According to r2SCAN+rVV10, SnS-structured monolayer SnGeSeTe with Ge and Te uppermost and Sn and Se lowermost (polarization flipped uniformly across the cell, lattice held fixed, s = path length covering all atoms) (remark: not checked against measurements) has a polar displacement of the metals along the armchair axis at s = 0.09 Å of 0.31 Å, a polar displacement of the metals along the armchair axis at s = 0.18 Å of 0.25 Å, a polar displacement of the metals along the armchair axis at s = 0.29 Å of 0.18 Å, a polar displacement of the metals along the armchair axis at s = 0.36 Å of 0.11 Å and a polar displacement of the metals along the armchair axis at s = 0.48 Å of 0.00 Å.